[DFT (LDA)] Hf2ZrS6 in P-3m1: mean electron effective mass = 0.56 electron masses
[DFT-PBEsol] rhombohedral CsGeBr3, shear strain of +0.75% between the [0001] and [11-20] directions (remark: doubtful: the result may have an error that comes from the set-up or the analysis): mean electron effective mass = 0.11 electron masses
[DFT-PBEsol] Ba4HfZrTi2O12 in #139, +0.5% isotropic strain within the (001) plane: mean electron effective mass = 0.60 electron masses
[PW91] CuAlTe2, free-standing 2D crystal, uniaxial ΔL/L_0 = +6% along the in-plane direction orthogonal to a shortest lattice vector: mean electron effective mass = 0.20 electron masses
[revPBE] fluorite CaF2: mean electron effective mass = 0.56 electron masses
[DFT-PBEsol] Zr3Sn3N8 in #146: mean electron effective mass = 0.28 electron masses
[LAK] Sr2HgB2O6 in #166, under biaxial strain of -3% in the (0001) plane, other dimensions fixed: mean electron effective mass = 0.40 electron masses
[rVV10] WMo3Te8 in #44 (remark: doubtful): mean electron effective mass = 0.54 electron masses
[PBE+D3] Cs2O in #166, shear strain of +4.5% between the [0001] and [1-100] directions: mean electron effective mass = 0.34 electron masses
[r2SCAN+rVV10] Tl2Y2S3O in #6, +1% isotropic strain within the (001) plane: mean electron effective mass = 0.64 electron masses
[DFT-PBEsol] Li2VSbO6 in #83: mean electron effective mass = 0.35 electron masses
[AM05] β-tridymite SiO2 in P63/mmc, +2.4% biaxial strain in the (0001) plane, other dimensions held: mean electron effective mass = 0.93 electron masses [measured: SiO2 (amorphous): electron mass = 0.5 m_e (film, tunnelling effective mass, thermally grown thin oxide, Fowler-Nordheim tunnelling)]
[WC] Na2CO3 in #194, +4.5% isotropic strain within the (0001) plane: mean electron effective mass = 0.60 electron masses
[mBJ] Tl3As5O9 in #157 (remark: doubtful): mean electron effective mass = 0.61 electron masses
[DFT-PBE] Ga2NCl, sheet: mean electron effective mass = 0.28 electron masses
[r2SCAN+SOC] WMo3O12 in #6: mean electron effective mass = 0.96 electron masses
[DFT-r2SCAN] K2AuScCl6 in #225: mean electron effective mass = 0.51 electron masses
[rev-vdW-DF2] WMoTe4 in P-6m2, at 6 GPa: mean electron effective mass = 0.37 electron masses
[PW91] Zn2TeSe in P3m1: mean electron effective mass = 0.08 electron masses
[r2SCAN+rVV10] Sc2InGaO6 in #146: mean electron effective mass = 0.43 electron masses
[DFT-PBEsol] SrPbHfTiO6 in Pmmm: mean electron effective mass = 0.73 electron masses
[DFT-PBEsol] WMoS3Se, free-standing 2D crystal, uniaxial ΔL/L_0 = -0.8% along the in-plane direction orthogonal to a shortest lattice vector (remark: doubtful): mean electron effective mass = 0.73 electron masses
[DFT-PBEsol] Zn2SnO4 in #55, -0.5% isotropic strain within the (001) plane: mean electron effective mass = 0.17 electron masses [measured: unstrained Zn2SnO4 (Fd-3m): electron mass = 0.23 m_e]
[DFT-PBEsol] SiZr2SnO8 in #38: mean electron effective mass = 0.35 electron masses